Computed values

unsupported orthorhombic GeO2(100) film (α-PbO2 type, Pbcn, 6 cation layers), Miller indices referred to a 4.3 × 5.3 × 4.8 Å cell, 1 HF adsorbed per 25 Å² surface cell on each side; PBEsol on r2SCAN+rVV10 geometries (remark: not checked against measurements); surface energy γ (mean of both faces, relative to the crystal and free HF at 0 K) 0.3 J m-2; formation energy from bulk rutile (P42/mnm) and free HF molecules at 0 K 184.6 meV per cation; excess energy of the underlying bulk polymorph over bulk rutile (P42/mnm) 98.0 meV per cation; adsorption energy per HF relative to the bare film (negative if favorable) -2.069 eV
a free-standing (101) film of 5 cation layers cut from tetragonal (P42/nmc) HfO2, indexed on a 3.6 × 3.6 × 5.2 Å cell, with 4 × (O added as a peroxide) on each face per 45 Å² cell; PBEsol on r2SCAN+rVV10 geometries (remark: not checked against measurements; it may have no barrier to the lower form; only metastable); surface energy γ (mean of both faces, relative to the crystal and free O2 at 0 K) 1.9 J m-2; unsigned vacuum potential jump ΔV_vac between opposite faces 0.01 eV
t-Hf0.5Zr0.5O2 (101) slab in vacuum (P42/nmc, 5 cation layers), orientation given in the axes of a 3.6 × 3.6 × 5.2 Å cell, Hf planes alternating with Zr planes, 3 HCl per surface, in-plane cell area 45 Å²; r2SCAN on r2SCAN+rVV10 geometries (remark: not checked against measurements; it may have no barrier to the lower form; only metastable); surface energy γ (mean of both faces, relative to the crystal and free HCl at 0 K) -0.1 J m-2